First-principles data

Calculations on La2Cd4Zn2GaSn in No. 21 with HSE06 hybrid DFT yield an E_f of -0.35 eV/atom.
With HSE06 hybrid DFT, we obtain for La2PbTiO6 in No. 148 an E_f of -2.93 eV/atom.
With DFT-LDA, we obtain for Cs2AsF5 in I4mm an E_f of -2.70 eV/atom.
Calculations on Ta2W3C5 in No. 38 with DFT (PBEsol) yield an E_f of -0.24 eV/atom.
Calculations on WTi2C3 in No. 8 with r2SCAN meta-GGA yield an E_f of -0.26 eV/atom.
With HSE06 hybrid DFT, we obtain for BaSrBiSbO6 in Cm an E_f of -2.08 eV/atom.
With MS0, we obtain for PdTeSe in No. 156 an E_f of -0.38 eV/atom.
With r2SCAN meta-GGA, we obtain for V2TaC2 in No. 15 an E_f of -0.62 eV/atom.